Task: estimate the hybrid DFT (HSE06) result for RbLiSnBrCl₅ (P1).
Answer: average distance from Br to its 2 nearest neighbors 2.710 angstrom